Computed values

According to ωB97X-D3(BJ), gaseous ZrCl(OH)3⁻ (doublet, anion of: chlorotrihydroxozirconium) (remark: the ion is at best metastable) has a Hirshfeld N$_α$ − N$_β$ for each hydroxo ligand of 0.02.

At the ωB97X-D3(BJ) level, gaseous SiCl2(OH)2⁻ (doublet, anion of: dichlorodihydroxysilane) shows a Hirshfeld N$_α$ − N$_β$ for each hydroxo ligand of 0.05.